Calculated properties

| formula | space group | theory | E_f [eV/atom] | experimental value |
|---|---|---|---|---|
| (SOCl2)(POCl3) | P21 | r2SCAN+D4 | -0.99 | - |
| CrSn2TaO6 | R3 | r2SCAN+rVV10 | -2.27 | - |
| K₂Lu₂MnO₅ | R3m | r²SCAN | -2.76 | - |
| RbP₄N₇ | Pnma | r2SCAN+rVV10 | -0.70 | - |
| Cs₄NiAg₂O₂ | I4/mmm | GGA-PBE | -0.58 | - |
| ThGe₂O₆ | P-31m | r²SCAN | -2.61 | - |
| (CH4O)(Cl2) | P21 | r2SCAN+D4 | -0.41 | - |
| cobalt sesquisulfide | R-3c | r²SCAN | -0.49 | Co2S3 (phase not stated): formation enthalpy -51 kcal/mol (298 K) |
| AgCu₂TaTe₄ | P-42m | r2SCAN+D3 | -0.26 | - |
| CuVO₃ | C2/m | r²SCAN | -1.85 | - |
| Sr₃Mn₂As₃H | P-62m | r²SCAN | -0.89 | - |
| Cs2FeAuCl6 | I4/mmm | r2SCAN+rVV10 | -1.50 | - |
| CrN | P21/m | r²SCAN | -0.62 | CrN (face centred cubic, Fm-3m): formation enthalpy -125 kJ/mol |
| TiVBe₃ | P4/mmm | r²SCAN | -0.09 | - |
| TaRhSn | F-43m | r2SCAN+rVV10 | -0.53 | - |
| CsRu(PO₄)₂ | P-3 | r²SCAN | -2.00 | - |
| HgAuTeI | Pbcm | r2SCAN+rVV10 | -0.14 | - |
| LiYNi₄B₄ | C2 | r²SCAN | -0.40 | - |
| AgTeI | P4₁22 | r2SCAN+rVV10 | -0.15 | - |
| La₃Rh₄Ge₄ | Immm | r²SCAN | -0.99 | - |
| BeSiO₃ | P4₁22 | r²SCAN | -2.89 | - |
| LiZr₅Ga₃ | R-3c | r²SCAN | -0.45 | - |
| Ta5ZnB4 | P4/m | GGA-PBE | -0.57 | - |
| LiGe | P4/mmm | r²SCAN | -0.26 | - |
| MgMnGe | P4/nmm | GGA-PBE | -0.19 | - |
| CePa | I4₁/amd | r²SCAN | 0.07 | - |
| LaCd₄ | I4/mmm | r²SCAN | -0.30 | - |
| Mn₂Co₅P | P4/mmm | r²SCAN | -0.20 | - |
| Sm5Ge3C | P63/mcm | r²SCAN | -0.79 | - |
| LaBiFe₂O₆ | R-3 | r2SCAN+rVV10 | -2.17 | - |
| Bi₃InO₆ | R3 | r2SCAN+U | -1.44 | - |
| Lu₂HgTiO₆ | R3 | r²SCAN | -2.98 | - |